We ran r2SCAN on HoNbO4 in P2/c and found that its density is 7.41 g/cc.

When LaAgSb2O5 in P2_1 is calculated with r2SCAN+rVV10, the density is 6.59 g/cc, the signed distance to the hull of all other phases (positive above) is 81 meV atom⁻¹, the cohesive energy Ec is 4.99 eV/atom and the density of states at the Fermi level is 0.03 per eV per atom.

When Th5Co2Pd13 in C2/m is calculated with r2SCAN, the density is 12.32 g/cc, the signed distance to the hull of all other phases (positive above) is 75 meV atom⁻¹, the cohesive energy Ec is 5.39 eV/atom and the density of states at the Fermi level is 0.14 per eV per atom.

When Nb2MoTe4 in P6_1 is calculated with r2SCAN+rVV10, the density is 7.37 g/cc, the signed distance to the hull of all other phases (positive above) is 37 meV atom⁻¹ and the cohesive energy Ec is 4.66 eV/atom.

When TaFe2As3 in Pmn2_1 is calculated with r2SCAN+rVV10, the density is 9.45 g/cc, the signed distance to the hull of all other phases (positive above) is 64 meV atom⁻¹, the cohesive energy Ec is 4.83 eV/atom and the density of states at the Fermi level is 0.16 per eV per atom.

We ran r2SCAN on MgSn(AsO4)2 in C2/m and found that its density is 4.75 g/cc, its signed distance to the hull of all other phases (positive above) is 31 meV atom⁻¹ and its cohesive energy Ec is 4.55 eV/atom.

We ran r2SCAN on ScSi2O6 in P2/c and found that its density is 2.75 g/cc, its signed distance to the hull of all other phases (positive above) is 82 meV atom⁻¹ and its cohesive energy Ec is 6.41 eV/atom.

When BaNi2HfO6 in Pmm2 is calculated with r2SCAN+U, the density is 7.24 g/cc and the signed distance to the hull of all other phases (positive above) is 72 meV atom⁻¹.

When CaIr2 in P63/mmc is calculated with r2SCAN, the density is 13.28 g/cc, the cohesive energy Ec is 5.99 eV/atom and the density of states at the Fermi level is 0.696 per eV per atom.

We ran r2SCAN+rVV10 on NiCuAuSe in I4/mmm and found that its density is 10.45 g/cc, its signed distance to the hull of all other phases (positive above) is 158 meV atom⁻¹, its cohesive energy Ec is 3.94 eV/atom and its density of states at the Fermi level is 0.39 per eV per atom.

When CuBe4O5 in Imma is calculated with r2SCAN+U, the density is 4.00 g/cc and the signed distance to the hull of all other phases (positive above) is 40 meV atom⁻¹.

When Y2Sc3Ni3 in Pbcm is calculated with r2SCAN, the density is 5.05 g/cc, the signed distance to the hull of all other phases (positive above) is 63 meV atom⁻¹, the cohesive energy Ec is 4.57 eV/atom and the density of states at the Fermi level is 1.09 per eV per atom.

We ran r2SCAN+rVV10 on Cu2RuS3 in Pmmn and found that its density is 5.10 g/cc, its signed distance to the hull of all other phases (positive above) is 313 meV atom⁻¹, its cohesive energy Ec is 4.20 eV/atom and its density of states at the Fermi level is 0.52 per eV per atom.

We ran r2SCAN+U+rVV10 on CdMn2UO6 in R3 and found that its density is 7.14 g/cc and its signed distance to the hull of all other phases (positive above) is 34 meV atom⁻¹.

We ran r2SCAN on W6C5 in P6_3/mcm and found that its density is 15.98 g/cc, its cohesive energy Ec is 7.88 eV/atom and its density of states at the Fermi level is 0.313 per eV per atom.

We ran r2SCAN on In3Ge2 in P2/m and found that its density is 6.29 g/cc, its cohesive energy Ec is 2.94 eV/atom and its density of states at the Fermi level is 0.26 per eV per atom.